Calculated properties

Formula  Symmetry  System  Method  Result
Bi2BeK4  R-3m, #166  temperature: 300  r²SCAN+rVV10  r2SCAN Boltzmann-transport lattice thermal conductivity κ_l along the best-conducting direction at 300 K 0.98 W/mK; κ_lat along the lowest-conductivity axis (T = 300 K, BTE, r²SCAN) 0.90 W/mK; lattice thermal conductivity anisotropy ratio κ_max/κ_min at 300 K (BTE, r2SCAN) 1.09; isotopically pure average lattice thermal conductivity at 300 K (r2SCAN, BTE) 0.93 W/mK; average phonon broadening relative to mode frequency at 300 K from the BTE with the r2SCAN functional 3.8 %; MFP below which phonons contribute 50% of κ_lat at 300 K (r²SCAN, BTE) 17.7 nm
ZnNaP  P63/mmc, #194  -  DFT (r2SCAN)  r2SCAN Boltzmann-transport lattice thermal conductivity κ_l along the best-conducting direction at 300 K 5.58 W/mK; MFP below which phonons contribute 50% of κ_lat at 300 K (r²SCAN, BTE) 13.7 nm; isotopically pure average lattice thermal conductivity at 300 K (r2SCAN, BTE) 4.29 W/mK
monoclinic scandium oxyfluoride  P21/c, #14  -  DFT (r2SCAN)  r2SCAN Boltzmann-transport lattice thermal conductivity κ_l along the best-conducting direction at 300 K 9.39 W/mK; MFP below which phonons contribute 50% of κ_lat at 300 K (r²SCAN, BTE) 10.3 nm; isotopically pure average lattice thermal conductivity at 300 K (r2SCAN, BTE) 8.01 W/mK